According to r²SCAN, the monoclinic Ni3Ge4(0 0 1) surface [#12] (thickness t = 14.0 Å) has a surface energy of 1.27 J/m2. At the PET-OMat-S (machine-learned potential) level, the cubic BaZn(1 1 0) surface [#221] (thickness t = 16.9 Å) shows a surface energy of 0.32 J/m2.